DFT results

PBEsol run on GeSe, nanosheet, uniaxial Δa/a_0 = +3% at fixed transverse dimensions, with a the shortest lattice vector finished: electron affinity = 3.6 eV
LDA run on S8Sn3Zr, nanosheet finished: electron affinity = 6.2 eV